| crystal | system | functional | remark | result |
|---|---|---|---|---|
| OH-terminated amorphous SiO2 (4.1 OH nm⁻²) | etch step (*O)3SiF + CHF3(g) → (*O)2SiF2 + *OCHF2 (CHF3 breaking the Si-O back bond), cleavage of the 1.63 Å bond of the Si initially coordinated by F at 1.58 Å and O at 1.60, 1.61 and 1.63 Å, cell area 1.45 nm² | HSE06-D3(BJ)//r2SCAN+rVV10 | one patch of a glass that a learned potential made; one site of one small amorphous model; the reference surface relaxed to a lower form; the surface is metastable, as it has a lower form | calculated initial thin-slab band gap including surface states 7.35 eV; energy of the highest occupied state of the initial slab, referenced to vacuum -9.27 eV; LUMO level of the slab before the etch step (E_vac = 0) -1.92 eV; calculated HOMO–LUMO gap of the thin slab with the reaction products adsorbed, including surface states 7.40 eV |
| Si(100)-(2×1), with one H on each dimer atom | etch step (*Si)2(*SiH)Si(OH) + H2O(g) + NH3(g) → (*Si)(*SiH)Si(OH)2 + *SiH + NH3(g) (H2O breaking the Si-Si back bond, with NH3 as the proton's relay), 1.18 nm² cell | HSE06-D3(BJ)//r2SCAN+rVV10 | its k-points omit Γ, so the gap may be too wide | calculated initial thin-slab band gap including surface states 2.09 eV; energy of the highest occupied state of the initial slab, referenced to vacuum -5.39 eV; LUMO level of the slab before the etch step (E_vac = 0) -3.30 eV; calculated Eg (thin slab with surface states, after the step, any gaseous product desorbed) 2.20 eV; highest occupied orbital energy ε_HOMO of the slab relative to E_vac (post-step, any volatile product removed) -5.50 eV; bottom of the slab's unoccupied states relative to vacuum at the end of the step, with any evolved gas removed -3.31 eV |
| a-Si3N4 with 4.3 NH2/nm² and 4.3 NH/nm² | etch step (*N)SiF3 + HF(g) → *NH + SiF4(g) (HF breaking the last Si-N back bond; once the site has reacted with 2 HF; the site also has a dative bond to *NH2), attack on the 1.73 Å bond of Si, initially 1.61, 1.61 and 1.63 Å from its three F neighbours and 1.73 and 2.15 Å from its two N neighbours, 1.16 nm² slab cell | HSE06-D3(BJ)//r2SCAN+rVV10 | its edge-sharing tetrahedra may be unusually reactive; one patch of a glass that a learned potential made; one site of one small amorphous model; the surface is metastable, as it has a lower form | calculated Eg (thin slab with surface states, after the step, any gaseous product desorbed) 4.46 eV; highest occupied orbital energy ε_HOMO of the slab relative to E_vac (post-step, any volatile product removed) -5.29 eV; bottom of the slab's unoccupied states relative to vacuum at the end of the step, with any evolved gas removed -0.83 eV |